First-principles data

Oᵢ in wurtzite CdS was studied in r2SCAN+rVV10, where its nearest-neighbor O-Cd distance (charge state -2) equals 2.22 Å. The etch reaction LaF3(s) + HNMe2(g) → LaF2(NMe2)(g) + HF(g) of LaF₃ (bulk) in P-3c1 was studied in ωB97M-V//r2SCAN+rVV10 (remark: only r2SCAN+rVV10 has a lab check's verdict), where its overall reaction energy per atom removed equals 6.27 eV. the Σ = 9 (114) symmetric tilt boundary about [11̄0] in bcc molybdenum decorated with interstitial boron (GB area per B atom 0.21 nm², pulled perpendicular to the GB at 0 K with Poisson contraction suppressed, GBs spaced 14 Å apart in a 36-site bicrystal of minimum transverse size 4.5 Å, strain referred to the length L_0 of the pure bicrystal) was studied in r2SCAN (remark: not fully relaxed), where its radius of the largest cavity at a strain of 24%, from its centre to the nearest nucleus equals 3.4 Å and its largest lateral slip between neighbouring atoms (at 24% strain) equals 0.9 Å. the gas-phase reaction Si(CH3)3(NHSi(CH3)3) + Si(NH2)(OSiH3)3 → Si(CH3)3(NHSi(OSiH3)3) + Si(CH3)3(NH2) (second reactant: a molecular model of an amino group on oxide; surface modeled: silicon oxynitride) was studied in ωB97M-V//ωB97X-D3(BJ) (remark: not checked against measurements), where its ΔH_r(T = 298 K) equals -6.0 kJ/mol, its ΔG of reaction at 100 °C and 1 bar equals -2.6 kJ/mol, its ΔG of reaction at 200 °C and 1 bar equals -1.5 kJ/mol, its ΔG of reaction at 300 °C and 1 bar equals -0.4 kJ/mol and its ΔG of reaction at 400 °C and 1 bar equals 0.7 kJ/mol. Within r2SCAN-D4//ωB97X-D3(BJ), the Rh(CO)₂ + CH₃Cl abstraction channel of the gas-phase RhCl(CO)₂ + CH₃ reaction (remark: the same calculation in ωB97M-V missed its lab check on transition metals' reaction enthalpies) is found to have a ΔH_r(T = 298 K) of 61.7 kJ/mol. Cu2ScAl in Fm-3m (r2SCAN structure) was studied in HSE06 + Boltzmann transport with a constant mean free path (remark: the same calculation in r2SCAN missed its lab check), where its apparent carrier concentration from the magnitude of the mean Hall coefficient at 295 K equals 2.13 ×10²² cm⁻³ and its Hall mobility μ_H at 295 K per nanometer of mean free path equals 2.20 cm² V⁻¹ s⁻¹. A Zn atom (bonded to 4 O; 3.32 Å from the defect) at an O vacancy (charge +2; the missing O was bonded to 1 In, 1 Ga and 1 Zn; nearest metals Zn at 2.2 Å, In at 2.2 Å, Ga at 2.3 Å, Zn at 3.3 Å and In at 3.4 Å) in non-crystalline In–Ga–Zn oxide with [In]:[Ga]:[Zn] = 4:2:3 was studied in LAK on r2SCAN geometries (remark: such values missed their lab check; a learned potential made the glass; the sign means little, as η is near 1), where its ⁶⁷Zn NMR quadrupolar coupling parameter C_Q equals 21.0 MHz. the bond-breaking step that turns adsorbed AlFI₂ into adsorbed AlFI plus iodine adatom on Al/Co-terminated CoAl(110) was studied in rev-vdW-DF2, where its breaking Al-I bond distance at the TS equals 3.65 Å, its imaginary frequency of the transition state (magnitude, rigid slab) equals 14 1/cm, its net charge on the adsorbate at the saddle point (Bader partitioning) equals 0.03 e and its ZPE correction to the forward barrier equals -0.01 eV. O_{P} in InP was studied in G0W0@r2SCAN + r2SCAN+rVV10 relaxation energies (remark: not converged with the cell's size; not checked against measurements), where its (+/0) thermodynamic transition level above the valence band edge equals 0.99 eV and its (0/−) thermodynamic transition level above the valence band edge equals 1.35 eV. Within scalar-relativistic LDA, a two-atom system of uncharged F and Sn in free space (lowest state found, head-on (180° c.m. scattering), c.m. energies) (remark: not checked against measurements) is found to have a closest-approach distance at 1000 eV of 0.4819 Å and a closest-approach distance at 3000 eV of 0.3144 Å. the Si vacancy on Ru/Si-terminated CsCl-type RuSi(110) (ideal cut) was studied in r2SCAN (remark: not checked against measurements), where its effective energy of formation at 300 °C with respect to the bulk stoichiometric crystal equals 2.46 eV. a substitutional nitrogen impurity (N_O) in an amorphous oxide of Ga and Zn in the atomic ratio 1:2 (O site with original O–Zn bond lengths of 1.96, 1.97, 1.99 and 2.00 Å, E_F at the CBM, referenced to ½N₂ and ½O₂) was studied in DD-PBE0 (remark: a learned potential made the glass; not checked against measurements, and a related check on crystals missed; a single hole may be bound too weakly; one site in one model), where its formation energy in charge state 0 equals 4.79 eV. Within r2SCAN+rVV10//rev-vdW-DF2, loss of one H atom from adsorbed SiH₃Cl to the surface, forming SiH₂Cl* and H*, on Si-terminated TaSi₂(101̄2) (remark: the same calculation in rev-vdW-DF2 missed its lab check; it probably has a faster way to split) is found to have a forward activation barrier from the adsorbed reactant of 0.05 eV and a saddle-point energy with respect to the gaseous reactant of -0.98 eV. Within LAK on r2SCAN geometries, a Zn atom (bonded to 4 O; to 3 O without the defect; 2.55 Å from the defect) at interstitial H (charge -1; as a hydroxyl; nearest metals Ga at 2.4 Å, Zn at 2.6 Å, In at 2.8 Å, Zn at 3.3 Å and Zn at 3.4 Å) in low-density amorphous structure of InGaZnO₄ at 4.75 grams per cubic centimetre (remark: such values missed their lab check; a learned potential made the glass; metals trap two of the electrons, and in HSE06 such forms are almost never as stable as charge +1; includes a lasting rearrangement of the glass) is found to have a ⁶⁷Zn NMR quadrupolar coupling parameter C_Q of -39.8 MHz. the gas-phase dissociative ionization e⁻ + SiCpMe3 → SiCpMe2⁺ + CH3 + 2 e⁻ was studied in r2SCAN-D4//ωB97X-D3(BJ) (remark: not checked against measurements), where its thermochemical reaction threshold ΔE(0 K) equals 9.10 eV. Within PBEsol on r2SCAN geometries, Co on Ta's site in TaN in P-6m2 (remark: not checked against measurements) is found to have a Co impurity formation energy, referenced to bulk Co and bulk Ta of 3.48 eV. H₂S on the bare MgO(100) surface (coverage 0.71 per nm², reacted: split into SH (on Mg) and H (on O), 1 S-H bond opened) was studied in HSE06-D3//r2SCAN+rVV10 (remark: not checked against measurements; other products may be lower), where its energy change on reactive adsorption of the gas-phase molecule (negative if exothermic) equals -0.82 eV. An In atom (bonded to 5 O; to 4 O without the defect; 3.43 Å from the defect) at interstitial H (charge +1; as a hydroxyl; nearest metals Zn at 2.4 Å, Zn at 2.4 Å, In at 2.7 Å, In at 3.4 Å and Ga at 3.5 Å) in non-crystalline In–Ga–Zn oxide with [In]:[Ga]:[Zn] = 2:2:1 was studied in r2SCAN (remark: not checked against measurements; a learned potential made the glass; without the cell's charged background, about 0.2 eV higher per unit of positive charge; with the core hole its sign may differ), where its initial-state ΔBE(In 1s) vs. the In mean in the defect-free film equals 0.04 eV and its In 1s binding energy shift without final-state effects, relative to the same atom in the absence of the defect equals 0.02 eV. Within ωB97M-V/C-PCM//B3LYP-D4, aqueous-phase Si–O bond scission in the SiO₂ cluster model SiF₃-OSi(OH)₃ by HO₂⁻ without O–O cleavage in the anion (plus 3 explicit H2O, etchant conc. 1 M, proceeding associatively on a path other than the lowest found) (remark: this method missed its lab check; the vibrations don't confirm a saddle) is found to have an activation free energy at 25 °C (largest rise from the reactants or any earlier minimum) of 65.1 kJ/mol. Within PBE0-D3(BJ)//ωB97X-D3(BJ), the gas-phase dissociative electron attachment e⁻ + nPrOH → CH2CH2OH + CH3⁻ (parent molecule: 1-propanol) (remark: not checked against measurements) is found to have a thermochemical reaction threshold ΔE(0 K) of 3.76 eV. Al on C's site in C in Fd-3m (charge +1, spin 1, about C3v symmetry, nucleus: C with 4 C at 1.49 to 1.56 Å, 1.49 Å from the atom with the most spin, mean of 3 alike) was studied in DD-PBE0 on HSE06 geometries (remark: probably depends on the cell's size), where its isotropic ¹³C hyperfine coupling constant equals -4.08 MHz, its dipolar ¹³C hyperfine coupling constant T (A∥ = a_iso + 2T) equals 1.26 MHz and its atomic spin population (Voronoi partitioning) equals 0.012 electrons. Within HSE06, tetragonal (P42/nmc) Hf0.5Zr0.5O2 with N on 1.56% of the anion sites and F on 1.56% of the anion sites (fully relaxed, single Hf₁₆Zr₁₆O₆₂NF SQS) (remark: not checked against measurements; the tetragonal cell is distorted, and is tetragonal only on average) is found to have a calculated E_g (counting any defect levels) of 5.48 eV. Within ωB97X-D3(BJ), gaseous GeCl3(NSi2H6)⁻ (doublet, anion of: trichloro(disilylamino)germane) is found to have a highest Hirshfeld-partitioned spin population at a single Cl center of 0.21 and a Hirshfeld spin population on the disilylamido ligand of 0.05. Within ωB97M-V//ωB97X-D3(BJ), the gas-phase dissociative electron attachment e⁻ + SnMe2Et → SnMeEt⁻ + CH3 (remark: not checked against measurements) is found to have a thermochemical reaction threshold ΔE(0 K) of 0.93 eV. an O vacancy holding one H in amorphous In-Ga oxide (In:Ga = 1:1) (averaged over sites, E_F = CBM, ½O₂ and ½H₂ references) was studied in r2SCAN (remark: a learned potential made the glass; not checked against measurements; some of its traps are shallow in r2SCAN, and may ionise in a larger cell), where its formation energy in charge state -1 equals 5.10 eV. samarium-doped tetragonal Hf₀.₅Zr₀.₅O₂ (space group P42/nmc) with Sm on 12.5% of its cation sites and compensating vacancies on 3.12% of its O sites (fully relaxed, single Hf₁₄Zr₁₄Sm₄O₆₂ SQS) was studied in HSE06 on r2SCAN+rVV10 geometries (remark: not checked against measurements; the polar phase is strongly distorted; the tetragonal cell is distorted, and is tetragonal only on average; nearer to cubic than to tetragonal; 4f levels left out), where its highest occupied state relative to that of the ferroelectric Pca2_1 phase (anion alignment) equals -0.10 eV and its lowest unoccupied level relative to that of the polar Pca21 phase, aligned at the anions equals 0.19 eV. Within PBEsol, an SnS-type monolayer of SnSe (at +1% biaxial strain, relaxed from a polar start) (remark: not checked against measurements) is found to have an in-plane 2D stress along armchair (negative if compressive) of 0.56 N/m and a zigzag-direction 2D stress (positive in tension) of 0.72 N/m. The V_{Ru}-Mo_{Ru} complex in Ru (most stable configuration on the diffusion path) was studied in PBEsol (remark: a rival form or path lies close; this method missed its lab check), where its relaxation volume equals -2.4 Å^3. gaseous MoCl2I (name: dichloroiodomolybdenum) was studied in ωB97M-V//ωB97X-D3(BJ), where its weight of Mo-centered 4d orbitals in the vertical-ionization hole orbital equals 54 %, its weight of I-centered 5p orbitals in the vertical-ionization hole orbital equals 38 %, its weight of Cl-centered 3p orbitals in the vertical-ionization hole orbital equals 7 % and its root-mean-square radius of the orbital emptied on vertical ionisation equals 1.9 Å. Within ωB97M-V//r2SCAN+rVV10, the reaction Mo(CO)6 → Mo(CO)5* + CO at a full inhibitor layer of HCOOH (bound by HCOOH + NH2* → CHO2* + NH3; 4.3 per nm²) on amorphous Si3N4 with 4.3 NH2 and 4.3 NH per nm² (1.16 nm² cell) (remark: not checked against measurements; an unconfirmed saddle; its edge-sharing tetrahedra may be unusually reactive; one patch of a glass that a learned potential made; the slab has a lower form) is found to have a saddle-point energy relative to the isolated reactants of 0.73 eV, an activation barrier from the adsorbed state of 1.35 eV and a change in transition-state energy on inhibition, inhibited minus uninhibited, most favourable site on each surface of 0.16 eV. Within r2SCAN+rVV10, polar o-Hf₀.₅Zr₀.₅O₂ with 6.25% of the cations replaced by Ce (zero stress, single Hf₁₅Zr₁₅Ce₂O₆₄ SQS, homogeneous polarization switching via the tetragonal phase) (remark: this method missed its lab check; real films switch at far lower fields) is found to have an intrinsic E_c from the steepest slope of the path (forward) of 12.4 MV/cm and an intrinsic coercive field for backward switching, from the steepest slope of the energy path of 12.1 MV/cm. An O atom (bonded to 1 In, 1 Ga and 1 Zn at 1.86 to 2.29 Å) in non-crystalline In–Ga–Zn oxide with [In]:[Ga]:[Zn] = 2:1:1 (melt-quench model no. 7, without defects) was studied in r2SCAN (remark: such values missed their lab check; a learned potential made the glass), where its oxygen-17 quadrupolar coupling C_Q equals 4.87 MHz and its EFG asymmetry parameter η equals 0.54.